Computed values

amorphous Al0.7Ta0.3O1.8 on SiGe3 by r2SCAN with hybrid band edges (remark: a learned potential made the glass; this method failed its lab check) => conduction band offset E_c(Al0.7Ta0.3O1.8) − E_c(SiGe3) 2.256 eV, valence band offset E_v(SiGe3) − E_v(Al0.7Ta0.3O1.8) 3.57 eV
CaGe on α-Ga2O3(0001) by r2SCAN with HSE06 band edges (remark: this method failed its lab check) => barrier height Φ_Bn -0.09 eV, barrier height Φ_Bp 4.71 eV
Pa-3 PdSb2(110)/P42/mnm NiF2(110) stack by r2SCAN+rVV10 with HSE06 band edges (remark: this method failed a lab check: a barrier's change between two metals on one substrate) => barrier height Φ_Bn 2.62 eV, barrier height Φ_Bp 3.36 eV
Zr deposited on α-Ga2O3(0001) by r2SCAN with HSE06 band edges (remark: this method failed its lab check) => barrier height Φ_Bn 0.13 eV, barrier height Φ_Bp 4.50 eV